Crystal	Symmetry	Case	Method	Remark	Specific surface energy [J m⁻²]
trigonal MgIn6Sn2 (10-11)	P-3m1	8.2 Å film	DFT-r2SCAN	doubtful: it includes the strain energy of another functional's geometry	0.28
Fr2Na3Br5	C2/m	(010) surface, 7.0 Å film	PET-MAD-S 1.6 (machine-learned potential)	-	0.23
trigonal SrLaPt2As2 (11-20)	P-3m1	4.3 Å film	DFT-HSE06	doubtful: it includes the strain energy of another functional's geometry	1.00
trigonal V3CoNi2Si3 (11-20)	P3m1	3.7 Å film	r2SCAN+rVV10	doubtful: the run may have ended in a false, metastable or unconverged electronic or spin state	2.09
Hf2CoSn	P21/m	(010) surface, 7.2 Å film	DFT-HSE06	doubtful: it includes the strain energy of another functional's geometry	1.72
monoclinic Pt2Pd8Sn (001)	C2/m	11.9 Å film	r2SCAN-L	doubtful: it includes the strain energy of another functional's geometry	1.82
monoclinic PbSn5Te6 (010)	C2/m	20.1 Å film	HSEsol	doubtful: it includes the strain energy of another functional's geometry	0.36
tetragonal Mg2NbPd3 (101)	P4/mmm	14.1 Å film	DFT-HSE06	doubtful: it includes the strain energy of another functional's geometry	1.64
tetragonal BSi2P (110)	I-42d	8.8 Å film	DFT-PBEsol	-	1.86
AgF2	I4/mcm	(101) surface, 6.1 Å film	PET-MAD-S 1.6 (machine-learned potential)	-	0.34
HfNbTi3C5	I4mm	(110) surface, 6.6 Å film	DFT-HSE06	doubtful: it includes the strain energy of another functional's geometry	1.69
cubic MgS2 (001)	Pa-3	9.1 Å film	PET-MAD-S 1.6 (machine-learned potential)	-	0.47
orthorhombic ordered In0.4Al0.6Sb (100)	Imm2	8.9 Å film	SCAN+rVV10	doubtful: it includes the strain energy of another functional's geometry	0.65
trigonal IrNi2Sb6 (10-11)	P-31m	11.3 Å film	DFT-HSE06	doubtful: it includes the strain energy of another functional's geometry	0.94
trigonal ordered Ge0.5Si2.5C (11-20)	P3m1	8.4 Å film	mBEEF	doubtful: it includes the strain energy of another functional's geometry	0.58
Y2IrGe	P21/m	(100) surface, 10.7 Å film	optPBE-vdW	doubtful: it includes the strain energy of another functional's geometry	1.22
trigonal BaCaAg2Zn2 (11-20)	P-3m1	7.0 Å film	DFT-HSE06	doubtful: it includes the strain energy of another functional's geometry	0.67
monoclinic Zr2S3 (010)	C2/m	21.4 Å film	DFT-PBEsol	-	0.77
monoclinic CaY5Se6 (010)	C2/m	18.1 Å film	DFT-r2SCAN	-	0.99
Ta3Pd	Cmmm	(100) surface, 6.9 Å film	PET-OMat-S (machine-learned potential)	-	2.52
YScGe2	Pmc21	(010) surface, 5.6 Å film	DFT-r2SCAN	-	1.49
orthorhombic BaMgF4 (010)	Cmc21	14.6 Å film	DFT-HSE06	-	0.31
tetragonal BaCu2Sb2 (100)	P4/nmm	9.3 Å film	DFT (LDA)	doubtful: it includes the strain energy of another functional's geometry	0.81
NiAs-type IrSb (11-20)	-	6.0 Å film	DFT-r2SCAN	-	1.28